Simulation summary

compound; symmetry; system; experiment; functional; result
orthorhombic SiAs2; -; spin polarisation off; SiAs2 (Pbam): density = 4.3 g/cm³; r2SCAN+rVV10; "density 4.25 g/cm³; cohesive energy 3.75 eV/atom"
Ra2LuPaO6; Fm-3m; -; -; PBE0, of the electrons alone, at long wavelengths; "birefringence 0.000; refractive index 1.985"
orthorhombic Cs2MgCd2Te4; Pnma, No. 62; -; -; r2SCAN+rVV10; "shear modulus 9 GPa; Young's modulus 22 GPa"
orthorhombic InGa2N3; Imm2, No. 44; temperature: 300; -; r2SCAN+rVV10; "lattice thermal conductivity along c at 300 K by the Boltzmann equation in r2SCAN 77.09 W/(m K); rise in the lattice thermal conductivity in r2SCAN with dispersion forces at 300 K with one isotope of each element 9.5 %"
cubic Y2NiRh; Fm-3m, No. 225; (331) surface plane, spin polarisation off; -; DFT-PBEsol; surface energy 1.35 J/m²
RaZrS3; P63/mmc; (11-20) surface; -; r2SCAN+rVV10; surface energy 0.55 J/m²
baddeleyite-type TiO2; P21/c; -; TiO2 (phase not stated): band gap = 3.05 eV (above 800 K); r2SCANh; calculated band gap 3.58 eV
trigonal TcPt2; P-3m1, No. 164; -; -; r2SCAN, intrinsic part, bands filled at 300 K; "spin Hall conductivity in r2SCAN with the spin along its own flow 297 ħ/e S/cm; spin Hall conductivity in r2SCAN 898 ħ/e S/cm"